DFT results

Q: What does PW91 give for ZrHfO4 (P21)?
A: The CBM effective mass is 1.37 m_0.

Task: estimate the r2SCAN meta-GGA result for Mg2SnGeO6 (#146).
Answer: CBM effective mass 0.31 m_0

Q: What does r2SCAN meta-GGA give for calcite-type AlBO3 (#167)?
A: The CBM effective mass is 0.95 m_0.

Q: What does DFT (PBE) give for YAlO3 (#194) (fixed InAlO3 cell)?
A: The CBM effective mass is 0.43 m_0.

Task: estimate the PW91 result for LiAsCr4O8 (#44).
Answer: CBM effective mass 0.89 m_0

Q: What does DFT-LDA give for Al4TeSe2S (P3m1)?
A: The CBM effective mass is 0.47 m_0.

Q: What does rVV10 give for a sheet of BiSbSeTe2 (+1% biaxial strain in its plane)?
A: The CBM effective mass is 0.09 m_0.

Q: What does DFT (PBE) give for NaLiTaNbO6 (#146) ((0001)-plane biaxial strain: -2.4%)?
A: The CBM effective mass is 1.57 m_0.